DFT results

Crystal  Functional  E_form [eV atom⁻¹]
NiAs-type titanium monotelluride  PBE  -0.61